{"compound": "Ge(100)-(2×1) surface with one SH and one H per dimer (all SH on the same side of the dimer row)", "system": "etch step (*Ge)2(*GeH)Ge(SH) + HBr(g) → (*Ge)2(*GeH)GeBr + H2S(g) (HBr replacing SH), at the Ge that starts bonded to S at 2.27, Ge at 2.45, Ge at 2.46 and Ge at 2.51 Å, whose 2.27 Å bond breaks, 1.28 nm² cell", "method": "r2SCAN+rVV10", "product Ge-Br bond length (new bond) [Å]": 2.37}
{"compound": "amorphous GaZnO_x (Ga/Zn = 5/1)", "system": "Ga atom (bonded to 4 O; 3.28 Å from the defect) at an O vacancy (charge +2; the missing O was bonded to 2 Ga and 1 Zn; nearest metals Ga at 2.1 Å, Ga at 2.5 Å, Zn at 2.6 Å, Ga at 2.9 Å and Ga at 3.3 Å)", "method": "LAK on r2SCAN geometries", "remark": "such values missed their lab check; a learned potential made the glass; includes a lasting rearrangement of the glass", "nuclear quadrupole coupling constant C_Q of ⁷¹Ga [MHz]": 18.2}
{"compound": "bare amorphous HfO2", "system": "ligand transfer O* + CF4 → O-CF3* + F*, which hands F to a top Hf atom (originally bonded to 5 O), 1.19 nm² cell", "method": "r2SCAN+rVV10", "remark": "one patch of a glass that a learned potential made", "F-Hf separation at the saddle point (bond formed in the reaction) [Å]": 2.02, "C-O separation at the saddle point (bond formed in the reaction) [Å]": 2.39, "carbon-fluorine distance in the transition-state geometry, for the bond that breaks [Å]": 2.04, "lower bound for the TS imaginary mode (magnitude) [cm⁻¹]": 270}
{"compound": "N_O defect in a-Ga-Zn-O (Ga/Zn = 1/1)", "system": "at an O site originally bonded to Ga at 1.85 Å, Ga at 1.89 Å, Zn at 2.12 Å, Zn at 2.25 Å", "method": "DFT (r2SCAN)", "remark": "a learned potential made the glass; not checked against measurements, and a related check on crystals missed; a single hole may be bound too weakly; one site in one model; the holes would rather be in the valence band", "correlation energy U including structural relaxation [eV]": 0.94}
{"compound": "initially bare Ru(10-10), after adsorbing 4.4 F per nm²", "system": "reaction HF(g) → F(surface) + 1/2 H2(g), 0.92 nm² cell", "method": "RPBE//r2SCAN+rVV10", "remark": "r2SCAN+rVV10 missed its lab check; its electronic state is in doubt; r2SCAN+rVV10's magnetism here may be an artefact", "ΔE_r averaged over coverage from 0 to this value [eV]": -0.36}
{"compound": "amorphous BN with sp² bonding", "system": "reaction B-N + HCl → B-Cl + H-N of one molecule with one B-N bond, at one 1.51 Å bond picked for a low product, with the attacked B bonded to 3 N, and the leaving N to 3 B at angles of 105° and 135° to the bond", "method": "r2SCAN+rVV10", "remark": "the glass is a bond-switching model; the molecule splits at another bond first", "theoretical Γ-point band gap of the product supercell [eV]": 2.73}
{"compound": "otherwise clean Si(001)-2×1 with one C atom replacing the atom at the nearest equivalent top site not bonded to the site", "system": "reaction SiH3* → SiH2* + H* (decomposition of an adsorbed fragment; the group's H moves to a surface Si atom that is three or more bonds from its site) at the two atoms of one dimer (Si-SiH3 and Si-H), 2.36 nm² cell", "method": "transition-state theory on r2SCAN+rVV10", "remark": "this method missed its lab check on barriers; a bare dimer is flat rather than buckled in some state; a lower path may exist; a spin crossing wasn't calculated; a structure isn't fully relaxed; its electronic state is in doubt", "log10(k/s⁻¹) at 400 °C": 6.5, "log10(k/s⁻¹) at 600 °C": 8.0, "log10(k/s⁻¹) at 800 °C": 8.9, "log10(k/s⁻¹) at 1000 °C": 9.5}
{"compound": "zinc-blende GaAs", "space_group": "F-43m", "system": "interstitial W, charge +3, spin 3/2, about Td symmetry, nucleus: Ga with 4 As at 2.43 to 2.51 Å, 4.73 Å from the atom with the most spin, mean of 12 alike", "method": "PBEsol on HSE06 geometries", "site spin magnetisation (Voronoi-cell integration) [electrons]": 0.007}
{"compound": "bare RuAl(110)", "system": "ordered monolayer of the phosphonic acid C12H11O3P (R-PO(OH)2 → RPO3H* + ½ H2, R = biphenyl-4-yl), 3.19 molecules per nm², 2 per cell", "method": "optB88-vdW on rev-vdW-DF2 geometries", "remark": "not checked against measurements; r2SCAN+rVV10's magnetism here may be an artefact", "reaction energy per molecule relative to the uncoated surface and gas-phase molecules (negative = favorable) [eV]": -2.94}
{"compound": "bixbyite yttrium sesquioxide", "system": "substitutional cobalt impurity at the yttrium site (Co_Y), charge +2, spin 3, on the Y site with 6 O at a mean 2.28 Å, about C1 symmetry, nucleus: Y with 6 O at 2.20 to 2.45 Å, 3.81 Å from the atom with the most spin", "method": "r2SCAN on HSE06 geometries", "remark": "hardly checked against measurements for such a metal; a lower, rearranged state exists; the isotropic part lacks core polarization", "⁸⁹Y Fermi contact coupling a_iso [MHz]": 1.06, "Y-89 axial HFCC b (A∥ = a_iso + 2b) [MHz]": -0.22}
{"compound": "V_O defect in the interface region of HfSiO₄ on Si(001)", "system": "2.9 Å into the amorphous HfSiO4 from interface 2, the lower (001) face of Si against HfSiO4, at a site bonded to 3 Hf", "method": "hybrid DFT (HSE06)", "remark": "one site in one model; includes a wider rearrangement of the stack; the carrier is trapped on other atoms nearby; not converged with the cell's size; a lower structure may be missing; this method missed its lab check", "Hubbard U of the defect level, U_eff, with q = +1 as the middle charge state [eV]": -1.25}
{"compound": "ZnO(0001) (wurtzite, hydroxylated, 5.6 bridging OH/nm²)", "system": "surface O atom (bonded to 2 Zn, and to Ga of the adsorbate; 0.2 Å above the adsorbate-free surface's top heavy atom) beside the adsorbed product of the step O-H* + GaCl3 → O-GaCl2* + HCl, coverage 0.92 per nm²", "method": "r2SCAN ΔSCF on r2SCAN+rVV10 geometries", "remark": "its lab check passed, but had no case like this; the slab has an unscreened polarization field; the product may have lower forms", "final-state component of the O 1s CLS (referenced to the substrate line) [eV]": 0.20}
{"compound": "amorphous InGaZnO₄ quenched at 270 K/ps", "system": "Zn atom (bonded to 3 O and 1 H; to 4 O without the defect; 1.73 Å from the defect) at an O vacancy holding one H (charge -1; as H on metal; the missing O was bonded to 1 In, 1 Ga and 2 Zn; nearest metals Ga at 1.7 Å, Zn at 1.9 Å, In at 2.1 Å, Zn at 2.2 Å and Zn at 3.4 Å)", "method": "DFT (r2SCAN)", "remark": "not checked against measurements; a learned potential made the glass; metals trap two of the electrons, and in HSE06 such forms are almost never as stable as charge +1; without the cell's charged background, about 0.2 eV higher per unit of positive charge; with the core hole its sign may differ", "initial-state Zn 1s core-level binding energy shift relative to the Zn average in the defect-free film [eV]": 0.56, "Zn 1s binding energy shift in the initial-state approximation, relative to the same atom without the defect [eV]": 0.34}
{"compound": "P diffusion along the Si-terminated 3C-SiC(111)/Rh(111) coincidence interface", "system": "matched at 4:3 surface cells, rotated by 30°, SiC strained by 0.7% and 0.7%", "method": "RPBE", "remark": "the same calculation in r2SCAN missed its lab check; an idealized interface", "solute segregation energy from the preferred site in bulk rhodium (negative for binding) [eV]": -0.63}
{"compound": "substitutional H at the Al site 5.5 Å below the Al-terminated γ-TiAl(110) surface", "system": "indices of the four-atom cell, H sits at the side of the vacancy, whose formation is included", "method": "rev-vdW-DF2", "H height above the topmost atoms of the clean surface [Å]": -5.56, "H displacement from the ideal lattice site [Å]": 1.45, "nearest-neighbor H–Ti distance [Å]": 2.01, "q_Bader(H) [e]": -0.58, "maximum host-atom displacement Δr_max [Å]": 0.07}
{"compound": "interstitial hydrogen close to the interface between SiO₂ and GaN(1-100)", "system": "0.1 Å into the amorphous SiO2 from interface 1, bonded to 1 O at charge +1, bonded to 1 Si at charge -1, Fermi level at the VBM of GaN, against H2 molecules", "method": "hybrid DFT (HSE06)", "remark": "one site in one model; not checked against measurements", "ΔH_f (q = -1) [eV]": 3.28}